## DyWO4Br (P-1, triclinic)
r2SCAN results
remark: 4f levels left out
calculated least direct gap slope with log volume: 1.96 eV
hydrostatic bulk modulus: 52.5 GPa

## Mn3VO8 (Cmc2_1, orthorhombic)
r2SCAN+U results
calculated least direct gap slope with log volume: -0.31 eV
log moment slope with log volume: 0.52
hydrostatic bulk modulus: 151 GPa

## Ca2SnTe3 (P-3m1)
r2SCAN+rVV10 results
calculated least direct gap slope with log volume: 0.66 eV
hydrostatic bulk modulus: 42.8 GPa

## As2Se3 (P-3m1)
r2SCAN+rVV10 results
calculated least direct gap slope with log volume: 3.79 eV
hydrostatic bulk modulus: 36.0 GPa
measured: As2Se3 (amorphous): bulk modulus = 14.038 GPa (298 K, isothermal, ultrasonic interferometry)

## Co2Ge3Se3 (R-3, rhombohedral)
r2SCAN results
calculated least direct gap slope with log volume: -2.17 eV
hydrostatic bulk modulus: 107 GPa

## Sr2MgBi2 (Cmc2_1, orthorhombic)
r2SCAN+rVV10 results
calculated least direct gap slope with log volume: -0.82 eV
hydrostatic bulk modulus: 28.6 GPa

## CrSnF4 (C2/c, monoclinic)
r2SCAN+U results
calculated least direct gap slope with log volume: 0.67 eV
log moment slope with log volume: 0.03
hydrostatic bulk modulus: 62.1 GPa

## C5H6AgNO3 (P2_1/c, monoclinic)
r2SCAN+rVV10 results
calculated least direct gap slope with log volume: 0.73 eV
hydrostatic bulk modulus: 15.9 GPa

## WMo2S6 (P-6m2)
r2SCAN+rVV10 results
calculated least direct gap slope with log volume: -1.13 eV
hydrostatic bulk modulus: 36.2 GPa

## KPrSiS4 (P2_1, monoclinic)
r2SCAN+rVV10 results
remark: 4f levels left out
calculated least direct gap slope with log volume: 2.85 eV
hydrostatic bulk modulus: 26.0 GPa

## Ag4ScF7 (C2/m, monoclinic)
r2SCAN results
calculated least direct gap slope with log volume: 1.31 eV
hydrostatic bulk modulus: 40.4 GPa

## LaYO3 (lanthanum yttrium oxide) (Ibca, orthorhombic)
r2SCAN results
calculated least direct gap slope with log volume: -1.58 eV
hydrostatic bulk modulus: 134 GPa

## Ni2Mn3V(PO4)6 (P1, triclinic)
r2SCAN+U results
calculated least direct gap slope with log volume: 0.05 eV
log moment slope with log volume: 0.24
hydrostatic bulk modulus: 143 GPa

## MgCuAs (Pnma, orthorhombic)
r2SCAN results
calculated least direct gap slope with log volume: -4.75 eV
hydrostatic bulk modulus: 86.9 GPa

## WMo3S8 (P-6m2)
r2SCAN+rVV10 results
calculated least direct gap slope with log volume: -1.22 eV
hydrostatic bulk modulus: 40.8 GPa

## Sc2W3O12 (P2/c)
r2SCAN results
calculated least direct gap slope with log volume: -0.51 eV
hydrostatic bulk modulus: 132 GPa